DFT results

- non-crystalline InGaZnO4 formed by cooling at 3 kelvin per picosecond, Ga atom (bonded to 4 O; 2.76 Å from the defect) at interstitial H (charge -1; as H on metal; nearest metals Zn at 1.8 Å, Zn at 2.0 Å, Ga at 2.0 Å, Ga at 2.8 Å and Zn at 3.1 Å): LAK on r²SCAN geometries (remark: such values missed their lab check; a learned potential made the glass; usually not the lowest form at this charge; the sign means little, as η is near 1) quadrupole coupling C_Q of ⁷¹Ga 24.3 MHz